| crystal | system | functional | remark | result |
|---|---|---|---|---|
| amorphous HfO2 with 6.7 OH per nm² | reaction PhCOOH → C7H5O2* + H* (by O-H scission; PhCOOH = benzoic acid), 1.19 nm² cell, gas at 10 Pa | transition-state theory on r2SCAN+rVV10 | this method missed its lab check on sticking probabilities; no saddle was found; one patch of a glass that a learned potential made; other bonds change too; the product can fall back, so it assumes a further step that takes 1 s | log10 of the net rate per site in s⁻¹, ignoring competing reactions (150 °C) -1.1; log10 of the net rate per site in s⁻¹, ignoring competing reactions (250 °C) -0.9; log10 of the net rate per site in s⁻¹, ignoring competing reactions (350 °C) -1.4; log10 of the net rate per site in s⁻¹, ignoring competing reactions (450 °C) -3.1 |
| AlN(0001) with 0.75 ML NH2 + 0.25 ML NH3 on the surface Al atoms | reaction N-H* + Mo(NMe2)4 → N-Mo(NMe2)3* + HNMe2 (Mo(NMe2)4 = tetrakis(dimethylamido)molybdenum), cell footprint 1.00 nm², gas pressure set to 10 Pa | transition-state theory on HSE06-D3(BJ)//r2SCAN+rVV10 | r2SCAN+rVV10 missed its lab check on sticking probabilities; a lower path may exist; a structure isn't fully relaxed; crowded by its periodic images; its electronic state is in doubt; the polar slab has an unscreened field | log10 of the net rate per site in s⁻¹, ignoring competing reactions (150 °C) -17.4; log10 of the net rate per site in s⁻¹, ignoring competing reactions (250 °C) -15.0; log10 of the net rate per site in s⁻¹, ignoring competing reactions (350 °C) -13.3; log10 of the net rate per site in s⁻¹, ignoring competing reactions (450 °C) -12.0 |
| clean Ru(0001) surface | reaction Ru(acac)2(CO)2 → C12H13O6Ru* + H* (by C-H scission; Ru(acac)2(CO)2 = bis(acetylacetonato)dicarbonylruthenium), cell footprint 1.57 nm², gas pressure set to 10 Pa | transition-state theory on optB88-vdW//r2SCAN+rVV10 | r2SCAN+rVV10 missed its lab check on sticking probabilities; assumes that the H is carried off; the adsorbed molecule has a nearly broken bond; with estimated vibrations | log10 of the net rate per site in s⁻¹, ignoring competing reactions (150 °C) 3.3; log10 of the net rate per site in s⁻¹, ignoring competing reactions (250 °C) 4.0; log10 of the net rate per site in s⁻¹, ignoring competing reactions (350 °C) 4.0; log10 of the net rate per site in s⁻¹, ignoring competing reactions (450 °C) 4.0 |
| amorphous Al2O3 with 7.2×10¹⁴ OH/cm² | reaction OH* + CF3C2H4SH → C3H4F3S* + H2O, cell footprint 1.11 nm², gas pressure set to 10 Pa | transition-state theory on HSE06-D3(BJ)//r2SCAN+rVV10 | r2SCAN+rVV10 missed its lab check on sticking probabilities; a lower path may exist; one patch of a glass that a learned potential made; the slab has a lower form | log10 of the net rate per site in s⁻¹, ignoring competing reactions (150 °C) -2.3; log10 of the net rate per site in s⁻¹, ignoring competing reactions (250 °C) -2.2; log10 of the net rate per site in s⁻¹, ignoring competing reactions (350 °C) -2.1; log10 of the net rate per site in s⁻¹, ignoring competing reactions (450 °C) -2.1 |
| clean W(110) surface | reaction MoCl5 → MoCl4* + Cl* at a full inhibitor layer of pentanenitrile (bound by BuCN → C5H8N* + ½ H2; 2.7 per nm²), less one molecule per cell,, cell footprint 1.48 nm², gas pressure set to 10 Pa | transition-state theory on optB88-vdW//r2SCAN+rVV10 | not checked against measurements; from a constrained structure, not a true saddle; its electronic state is in doubt; other bonds change too; with estimated vibrations | log10 of the net rate per site in s⁻¹, ignoring competing reactions (250 °C) 4.1; log10 of the net rate per site in s⁻¹, ignoring competing reactions (400 °C) 4.1; log10 of the net rate per site in s⁻¹, ignoring competing reactions (550 °C) 4.0 |
| bare Cu(111) | reaction HfCl4 → HfCl3* + Cl* at a full inhibitor layer of pivalic acid (bound by tBuCOOH → C5H9O2* + ½ H2; 3.4 per nm²), 1.48 nm² cell, gas at 10 Pa | transition-state theory on r2SCAN+rVV10 | not checked against measurements; from a constrained structure, not a true saddle; the inhibitors move aside, over an unknown barrier; the top may be a constrained point on the way into the layer; with estimated vibrations | log10 of the net rate per site in s⁻¹, ignoring competing reactions (150 °C) -7.9; log10 of the net rate per site in s⁻¹, ignoring competing reactions (250 °C) -6.5; log10 of the net rate per site in s⁻¹, ignoring competing reactions (350 °C) -5.5 |
| amorphous TiO2 with 4.1×10¹⁴ OH/cm² | reaction O-H* + Hf(NMe2)4 → O-Hf(NMe2)3* + HNMe2 (Hf(NMe2)4 = tetrakis(dimethylamido)hafnium) at a full inhibitor layer of aniline (bound by aniline + OH* → C6H6N* + H2O; 2.7 per nm²), less one molecule per cell,, cell footprint 1.46 nm², gas pressure set to 10 Pa | transition-state theory on optB88-vdW//r2SCAN+rVV10 | not checked against measurements; from a constrained structure, not a true saddle; one patch of a glass that a learned potential made; the separated products may be too high; with estimated vibrations | log10 of the net rate per site in s⁻¹, ignoring competing reactions (150 °C) 4.1; log10 of the net rate per site in s⁻¹, ignoring competing reactions (250 °C) 4.1; log10 of the net rate per site in s⁻¹, ignoring competing reactions (350 °C) 4.0 |
| OH/NH-covered β-Si3N4(0001), with 6.0 OH nm⁻² and 6.0 NH nm⁻² | reaction N-H* + Hf(NMe2)4 → N-Hf(NMe2)3* + HNMe2 (Hf(NMe2)4 = tetrakis(dimethylamido)hafnium) at a full inhibitor layer of (dimethylamino)trimethylsilane (bound by SiMe3(NMe2) + H* → SiC3H9* + C2H7N; 2.0 per nm²), less one molecule per cell,, cell footprint 1.50 nm², gas pressure set to 10 Pa | transition-state theory on rev-vdW-DF2//r2SCAN+rVV10 | not checked against measurements; an unconfirmed saddle; other bonds change too; the slab has a lower form; with estimated vibrations | log10 of the net rate per site in s⁻¹, ignoring competing reactions (150 °C) -6.3; log10 of the net rate per site in s⁻¹, ignoring competing reactions (250 °C) -5.6; log10 of the net rate per site in s⁻¹, ignoring competing reactions (350 °C) -5.2 |
| amorphous SiO2 with 4.1×10¹⁴ OH/cm² | reaction O-H* + IMe → O* and (IMe·H)* (IMe = 1,3-dimethylimidazol-2-ylidene), cell footprint 1.45 nm², gas pressure set to 10 Pa | transition-state theory on HSE06-D3(BJ)//r2SCAN+rVV10 | r2SCAN+rVV10 missed its lab check on sticking probabilities; no saddle was found; one patch of a glass that a learned potential made; the product can fall back, so it assumes a further step that takes 1 s; the reference surface relaxed to a lower form; the slab has a lower form | log10 of the net rate per site in s⁻¹, ignoring competing reactions (150 °C) 4.4; log10 of the net rate per site in s⁻¹, ignoring competing reactions (250 °C) 4.4; log10 of the net rate per site in s⁻¹, ignoring competing reactions (350 °C) 3.3; log10 of the net rate per site in s⁻¹, ignoring competing reactions (450 °C) 1.0 |
| clean Mo(110) surface | reaction [C5H14NSi]* + Mo(NMe2)4 → NMe2* + [C5H14NSi]Mo(NMe2)3* (Mo(NMe2)4 = tetrakis(dimethylamido)molybdenum) at a full inhibitor layer of (dimethylamino)trimethylsilane (bound by SiMe3(NMe2) → SiC5H14N* + ½ H2; 2.0 per nm²), cell footprint 1.54 nm², gas pressure set to 10 Pa | transition-state theory on r2SCAN+rVV10 | not checked against measurements; an unconfirmed saddle; the product can fall back, so it assumes a further step that takes 1 s; with estimated vibrations | log10 of the net rate per site in s⁻¹, ignoring competing reactions (150 °C) -21.1; log10 of the net rate per site in s⁻¹, ignoring competing reactions (250 °C) -20.4; log10 of the net rate per site in s⁻¹, ignoring competing reactions (350 °C) -19.9 |
| bare (001) face of TiSi2 in the C54 structure (Strukturbericht notation) | reaction Hf(NMe2)4 → Hf(NMe2)3* + NMe2* (Hf(NMe2)4 = tetrakis(dimethylamido)hafnium) at a full inhibitor layer of 3-hexyne (bound by hexyne → C6H9* + H*; 2.6 per nm²), cell footprint 1.57 nm², gas pressure set to 10 Pa | transition-state theory on optB88-vdW//r2SCAN+rVV10 | not checked against measurements; the product can fall back, so it assumes a further step that takes 1 s; the slab has a lower form; with estimated vibrations | log10 of the net rate per site in s⁻¹, ignoring competing reactions (150 °C) -36.3; log10 of the net rate per site in s⁻¹, ignoring competing reactions (250 °C) -33.0; log10 of the net rate per site in s⁻¹, ignoring competing reactions (350 °C) -30.7 |
| amorphous Ta2O5 with 4.7 OH per nm² | reaction [C2H3O2]H* + Ru(EtCp)2 → [C2H3O2]Ru(EtCp)* + EtCpH (Ru(EtCp)2 = bis(ethylcyclopentadienyl)ruthenium) at a full inhibitor layer of acetic acid (bound by AcOH + OH* → C2H3O2* + H2O; 3.9 per nm²), 1.27 nm² cell, gas at 10 Pa | transition-state theory on rev-vdW-DF2//r2SCAN+rVV10 | not checked against measurements; one patch of a glass that a learned potential made; the reference layer relaxed to a lower form; the slab has a lower form; with estimated vibrations | log10 of the net rate per site in s⁻¹, ignoring competing reactions (150 °C) -12.3; log10 of the net rate per site in s⁻¹, ignoring competing reactions (250 °C) -9.9; log10 of the net rate per site in s⁻¹, ignoring competing reactions (350 °C) -8.3 |
| Cu2O(100) with 5.6×10¹⁴ cm⁻² bridging OH (copper native oxide model) | reaction OH* + BuPO3H2 → O2P(OH)Bu* + H2O (BuPO3H2 = butylphosphonic acid), cell footprint 1.43 nm², gas pressure set to 10 Pa | transition-state theory on HSE06-D3(BJ)//r2SCAN+rVV10 | r2SCAN+rVV10 missed its lab check on sticking probabilities | log10 of the net rate per site in s⁻¹, ignoring competing reactions (150 °C) 4.3; log10 of the net rate per site in s⁻¹, ignoring competing reactions (250 °C) 4.3; log10 of the net rate per site in s⁻¹, ignoring competing reactions (350 °C) 4.2; log10 of the net rate per site in s⁻¹, ignoring competing reactions (450 °C) 4.0 |